Simulation summary

LDA+U+SOC run on In2Ni2Te [P-6m2] finished: density of states within about 0.2 eV of the Fermi energy = 0.747 states/eV per atom, maximum site-projected spin moment = 0.091 μB, maximum absolute local orbital moment = 0.010 μB
PET-OMAD-S (machine-learned potential) run on rhombohedral In3Ga2N4As [R3m], +1.5% uniaxial strain along [0001] finished: volume per atom = 16.0 Å³/atom
PET-OMAD-S (machine-learned potential) run on orthorhombic TaAlSi [Fdd2] finished: volume per atom = 15.2 Å³/atom
HSE run on monoclinic ordered InI0.5Br0.25Cl0.25 [Cm] (remark: doubtful: it includes the strain energy of another functional's geometry) finished: alloy formation enthalpy from the P-1 parent compounds In2IBr and In2ICl = -0.292 meV atom⁻¹